When a neutral N vacancy (4-fold site) in Zr5N5O2 (C2/m) (36-atom cell, from the pure elements) is calculated with HSE06 (remark: doubtful: it includes the strain energy of another functional's geometry), the defect formation enthalpy ΔHf is 3.5 eV. When a neutral Cd vacancy (site 4 of 4) in Cd4Hg2S5Se (P3m1) (36-atom cell, from the pure elements) is calculated with r2SCAN, the defect formation enthalpy ΔHf is 4.2 eV.